According to r2SCAN meta-GGA, ZrMnGa5 (P4/mmm) has a cell volume per atom of 16.6 A^3/atom.
According to r2SCAN+rVV10, hexagonal AlAsO3 (P6322) has an elastic shear modulus of 37 GPa and a tensile modulus of 92 GPa.